compound  system  method  remark  result
the aqueous cleavage of the Si-Si bond of Si(OSiH3)3-SiH3 (a cluster model of silicon under its native oxide) by OH⁻  3 further explicit waters, etchant at 1 mol/L, associative path  ωB97M-V/SMD//B3LYP-D4  this method missed its lab check  largest free energy barrier at 25 °C measured from the reactants or any preceding minimum 42.5 kJ/mol; base-10 logarithm of the per-bond Eyring rate in s⁻¹ at 25 °C and an etchant concentration of 1 mol L⁻¹ 5.3; log k_2 (Eyring, per bond, k_2 in M⁻¹ s⁻¹, 25 °C, infinite dilution) 5.3
B-O bond-breaking reaction of water with the borosilicate glass model B(OH)F-OSi(OH)3 in aqueous solution  +3 explicit H2O, pure H2O, associative  LC-ωPBE-D3(BJ)/SMD//B3LYP-D4  this method missed its lab check  largest free energy barrier at 25 °C measured from the reactants or any preceding minimum 33.4 kJ/mol; log10 of the Eyring rate constant per bond (s⁻¹) in pure water at 25 °C 6.9